{"formula": "SrLaPt2P2", "sg": "P63/mmc", "case": "neutral La-on-Pt antisite, 48-atom cell, from the pure elements", "xc": "DFT-r2SCAN", "defect formation energy [eV]": 2.54}
{"formula": "GeSi3", "sg": "Pmmn", "case": "neutral antisite Si on the Ge sublattice (Si(Ge)), 32-atom supercell, Si-rich conditions", "xc": "DFT-r2SCAN", "defect formation energy [eV]": 0.01}
{"formula": "In2GaPSb2", "sg": "P3m1", "case": "neutral antisite P on the In sublattice (P(In)) (next to 3 P and 1 Sb), pure-element reservoirs, 24-atom supercell", "xc": "PET-OMat-S (machine-learned potential)", "defect formation energy [eV]": 2.04}
{"formula": "Ba3Ga2Si2", "sg": "Immm", "case": "neutral Si vacancy, 35-atom cell, from the pure elements", "xc": "DFT-PBEsol", "defect formation energy [eV]": 1.78}
{"formula": "Ge3Si3N8", "sg": "Cc", "case": "neutral vacancy on the N sublattice (V(N)) (site 6 of 8), pure-element reservoirs, 28-atom supercell", "xc": "MACE-MPA-0 (machine-learned potential)", "defect formation energy [eV]": 3.54}
{"formula": "Hf2ZrW3C6 (hafnium zirconium tungsten carbide)", "sg": "C2/m", "case": "neutral vacancy on the W sublattice (V(W)) (site 2 of 2), pure-element reservoirs, 24-atom supercell", "xc": "PET-OMat-S (machine-learned potential)", "defect formation energy [eV]": 3.39}
{"formula": "In5GaSe4S2", "sg": "P3m1", "case": "neutral vacancy on the In sublattice (V(In)) (site 3 of 5), pure-element reservoirs, 36-atom supercell", "xc": "r2SCAN+D3(BJ)", "defect formation energy [eV]": 2.88}
{"formula": "FeSeS", "sg": "P21/c", "case": "neutral vacancy on the Fe sublattice (V(Fe)), pure-element reservoirs, 24-atom supercell", "xc": "SCAN", "remark": "doubtful: it includes the strain energy of another functional's geometry", "defect formation energy [eV]": 2.75}
{"formula": "InAl3P3As", "sg": "Cm", "case": "neutral vacancy on the In sublattice (V(In)), pure-element reservoirs, 48-atom supercell", "xc": "DFT (LDA)", "remark": "doubtful: it includes the strain energy of another functional's geometry", "defect formation energy [eV]": 4.59}
{"formula": "Mg2STe", "sg": "R3m", "case": "neutral vacancy on the S sublattice (V(S)), pure-element reservoirs, 64-atom supercell", "xc": "PBEsol+D3(BJ)", "remark": "doubtful: it includes the strain energy of another functional's geometry", "defect formation energy [eV]": 4.69}
{"formula": "NbTi5O12", "sg": "C2/m", "case": "neutral Ti vacancy (site 2 of 3), 36-atom cell, from the pure elements", "xc": "r2SCAN+D3(BJ)", "remark": "doubtful: it includes the strain energy of another functional's geometry", "defect formation energy [eV]": 10.70}
{"formula": "Zr3AlS (zirconium aluminum sulfide)", "sg": "Cmcm", "case": "neutral vacancy on the Zr sublattice (V(Zr)) (15-fold site), pure-element reservoirs, 30-atom supercell", "xc": "DFT-PBEsol", "defect formation energy [eV]": 2.75}
{"formula": "Ca4Bi6O13 (calcium bismuth oxide)", "sg": "Amm2", "case": "neutral vacancy on the O sublattice (V(O)) (site 1 of 5), pure-element reservoirs, 46-atom supercell", "xc": "DFT-r2SCAN", "defect formation energy [eV]": 2.16}
{"formula": "YAgS2 (yttrium silver sulfide)", "sg": "C2/m", "case": "neutral vacancy on the Ag sublattice (V(Ag)), pure-element reservoirs, 32-atom supercell", "xc": "DFT-r2SCAN", "defect formation energy [eV]": 1.16}
{"formula": "CaIr4Si2 (calcium iridium silicide)", "sg": "P42/mnm", "case": "neutral vacancy on the Ir sublattice (V(Ir)), pure-element reservoirs, 28-atom supercell", "xc": "DFT-PBEsol", "defect formation energy [eV]": 1.89}
{"formula": "Hg2AsCl2", "sg": "C2/m", "case": "neutral antisite Hg on the Cl sublattice (Hg(Cl)) (site 2 of 3), pure-element reservoirs, 40-atom supercell", "xc": "DFT-r2SCAN", "defect formation energy [eV]": 2.11}
{"formula": "Ba2GaAl intermetallic", "sg": "R3m", "case": "neutral antisite Ga on the Al sublattice (Ga(Al)), pure-element reservoirs, 28-atom supercell", "xc": "DFT-HSE06", "remark": "doubtful: it includes the strain energy of another functional's geometry", "defect formation energy [eV]": -0.34}
{"formula": "AcScO3 (actinium scandium oxide)", "sg": "Imma", "case": "neutral vacancy on the O sublattice (V(O)) (4-fold site), pure-element reservoirs, 30-atom supercell", "xc": "r2SCAN+rVV10", "defect formation energy [eV]": 6.99}
{"formula": "HfZrCN", "sg": "P4mm", "case": "neutral Zr-on-Hf antisite (next to 1 C and 5 N), 48-atom cell, from the pure elements", "xc": "DFT-HSE06", "remark": "doubtful: it includes the strain energy of another functional's geometry", "defect formation energy [eV]": -0.13}
{"formula": "MgScGa", "sg": "P31m", "case": "neutral Ga vacancy (next to 6 Mg and 3 Sc), 27-atom cell, from the pure elements", "xc": "DFT-HSE06", "remark": "doubtful: it includes the strain energy of another functional's geometry", "defect formation energy [eV]": 1.96}
{"formula": "CsLaTe2", "sg": "R-3m", "case": "neutral Cs vacancy, 28-atom cell, from the pure elements", "xc": "DFT-HSE06", "remark": "doubtful: it includes the strain energy of another functional's geometry", "defect formation energy [eV]": 3.23}
{"formula": "Li4ZnN2 (lithium zinc nitride)", "sg": "R-3m", "case": "neutral O interstitial (O(i)), pure-element reservoirs, 28-atom supercell", "xc": "SCAN", "remark": "doubtful: it includes the strain energy of another functional's geometry", "defect formation energy [eV]": -0.86}
{"formula": "Ag3O", "sg": "P-31m", "case": "neutral O vacancy, 24-atom cell, O-rich", "xc": "DFT (LDA)", "remark": "doubtful: it includes the strain energy of another functional's geometry", "defect formation energy [eV]": 1.09}
{"formula": "MgHg4STe4", "sg": "Imm2", "case": "neutral S-on-Te antisite (site 1 of 4), 50-atom cell, from the pure elements", "xc": "DFT (LDA)", "remark": "doubtful: it includes the strain energy of another functional's geometry", "defect formation energy [eV]": 0.18}
{"formula": "Sn2GeSi", "sg": "I-42d", "case": "neutral Ge-on-Sn antisite, 32-atom cell, from the pure elements", "xc": "DFT-HSE06", "remark": "doubtful: it includes the strain energy of another functional's geometry", "defect formation energy [eV]": 0.07}
{"formula": "CaTeO4", "sg": "I41/a", "case": "neutral Ca self-interstitial (Ca(i)), pure-element reservoirs, 24-atom supercell", "xc": "DFT-r2SCAN", "remark": "doubtful", "defect formation energy [eV]": -2.32}
{"formula": "SrAg5", "sg": "F-43m", "case": "neutral O interstitial, 24-atom cell, Ag-rich", "xc": "DFT-HSE06", "remark": "doubtful: it includes the strain energy of another functional's geometry", "defect formation energy [eV]": -1.36}
{"formula": "La6YS8", "sg": "I4/mmm", "case": "neutral La vacancy, 30-atom cell, from the pure elements", "xc": "PET-OMat-S (machine-learned potential)", "defect formation energy [eV]": 2.64}
{"formula": "RuRh4 intermetallic", "sg": "C2/m", "case": "neutral O interstitial (O(i)), 30-atom supercell, Rh-rich conditions", "xc": "vdW-DF-C09", "remark": "doubtful: it includes the strain energy of another functional's geometry", "defect formation energy [eV]": 0.86}
{"formula": "HfTi4Al2C3 (hafnium titanium aluminum carbide)", "sg": "R-3m", "case": "neutral vacancy on the Al sublattice (V(Al)), pure-element reservoirs, 40-atom supercell", "xc": "SevenNet-0 (machine-learned potential)", "defect formation energy [eV]": 2.13}
{"formula": "In3Ga4PAs6", "sg": "R3m", "case": "neutral antisite Ga on the In sublattice (Ga(In)) (site 1 of 3), pure-element reservoirs, 42-atom supercell", "xc": "DFT (LDA)", "remark": "doubtful: it includes the strain energy of another functional's geometry", "defect formation energy [eV]": -0.30}
{"formula": "Cd3SnSe4 (cadmium tin selenide)", "sg": "P4/mmm", "case": "neutral vacancy on the Se sublattice (V(Se)) (next to 2 Cd and 4 Sn), pure-element reservoirs, 32-atom supercell", "xc": "PET-MAD-S 1.6 (machine-learned potential)", "defect formation energy [eV]": 1.85}